First-principles data

When aluminum-site gallium (next to 3 Al, 8 Ru and 3 Ti) in Ti2Ru4PtAl3 (Cm) (on 1 of 9 sublattice sites) is calculated with DFT-PBEsol (remark: doubtful: it relaxed to a cell whose proportions differ from the given one's by over 8%), the density of states within about 0.4 eV of the Fermi energy is 0.361 states/eV per atom.